CoGeNiO₄ [#74] by r²SCAN+U => K0 202 GPa
Ca₂Ga₂Si [#12] by DFT (r2SCAN) => K0 53 GPa
TaNb6In [Pm-3] by DFT (r2SCAN) => K0 174 GPa
AsHf₂NiP [#194] by DFT (r2SCAN) => K0 167 GPa
Au₅Zn [#65] by DFT (r2SCAN) => K0 147 GPa
AlCuLaPd [#160] by DFT (r2SCAN) => K0 81 GPa
S₂Se₃SiY₆ [#12] by DFT (r2SCAN) => K0 83 GPa
BaAu6Sb2 [P4/mmm] by DFT (r2SCAN) => K0 67 GPa
Rb₃SbSe₃ [#198] by r²SCAN+rVV10 => K0 15 GPa
CoSiTm [#62] by DFT (r2SCAN) => K0 113 GPa
Ga₂InSc₆ [#71] by DFT (r2SCAN) => K0 72 GPa
NiO₂₄P₆Ti₄ [#148] by r²SCAN+U => K0 119 GPa
Ag₂CaF₄ [#65] by DFT (r2SCAN) => K0 40 GPa
AlInLa [#71] by DFT (r2SCAN) => K0 60 GPa
Ge₄Ni₄ScZr₂ [#71] by DFT (r2SCAN) => K0 156 GPa
Mn₉O₁₆Zn₃ [#115] by r²SCAN+U => K0 153 GPa
V5Fe4Zn [P4/mmm] by DFT (r2SCAN) => K0 122 GPa
Ca₅FSb₃ [#140] by r²SCAN+rVV10 => K0 44 GPa
F₆SiSn [#225] by DFT (r2SCAN) => K0 61 GPa
Ba₂Sr₇ [#162] by DFT (r2SCAN) => K0 11 GPa
Al₁₃Ru₄ [#12] by DFT (r2SCAN) => K0 148 GPa
MnV2Te6 [C2/m] by r²SCAN+rVV10 => K0 35 GPa
CaCr₂O₁₄P₄ [#1] by r²SCAN+U => K0 90 GPa
Mg6CuIn [I4/mmm] by DFT (r2SCAN) => K0 46 GPa